1. Tm4Rh7Ge6 (space group Im-3m): r2SCAN meta-GGA G-modulus 90 GPa, Young's modulus (Y) 225 GPa
2. K2CdSnTe4 (space group I-42m): r2SCAN meta-GGA cell volume per atom 35.2 A^3/atom
3. LaGaBi2 (space group P6/mmm), (30-31) surface: RPBE DFT (RPBE) adsorption energy for N* -0.01 eV
4. Rb2MoF8 (space group Pnma): HSE06 hybrid DFT calculated Eg 4.33 eV
5. MgHg2S3 (space group Imm2): PBE0 ΔHf -0.69 eV/atom
6. MnFe64Si63 (space group Pm-3m): r2SCAN meta-GGA (remark: the magnetic order is undecided) magnetization M 0.04 μ_B/atom
7. PtVO4 (space group Cmmm), ion: Cu, by: interstitial, directions: 1: HSE06 (on a learned potential's structures, which DFT didn't relax again where its forces were small, with any size correction from that potential's own relaxations, and in HSE06's lattice) (remark: here with no correction for the supercell's size) HSE06 diffusion barrier for interstitial copper along the most favourable path 0.421 eV
8. FeNiSi (space group Pnma): r2SCAN meta-GGA G-modulus 85 GPa, Young's modulus (Y) 219 GPa
9. V3S4 (space group P63/m): GGA-PBEsol bulk modulus B 100 GPa
10. Sr3BiBr3 (space group I4_132): r2SCAN+rVV10 G-modulus 11 GPa, Young's modulus (Y) 28 GPa
11. YZr4N4 (space group C2/m), neutral N vacancy defect (VN): r2SCAN meta-GGA change in net magnetic moment per vacancy 0.00 μB
12. (11-23)-oriented Zn3Al2Te6 surface (space group R3): r2SCAN+rVV10 surface energy per unit area 0.55 J/m^2